DFT results

compound  symmetry  method  result
ScMg₃Zn₄  I4/mmm  DFT-r2SCAN  average Sc Bader charge 1.39 e; average Mg Bader charge 1.54 e; average Zn Bader charge -1.50 e
Ba2IrN2  I4/mmm  DFT-r2SCAN  average Ba Bader charge 1.36 e; average Ir Bader charge 0.06 e; average N Bader charge -1.39 e